Simulation summary

formula; system; theory; remark; Rh-C distance in the transition state (breaking bond) [Å]; magnitude of the transition state's imaginary frequency (rigid slab) [cm-1]; net Bader charge on the adsorbate in the transition state [e]; zero-point correction to the forward barrier [eV]
reaction RhCp(CO)2* → Rh(CO)2* + (Cp)* on Rh(111) precovered with 10.2 O per nm²; 1.57 nm² of surface per periodic cell; rev-vdW-DF2; "the barrier may be far too high, as the path may not begin at the reactant's lowest pose; DFT didn't follow the whole path"; 2.17; 37; 0.12; -0.09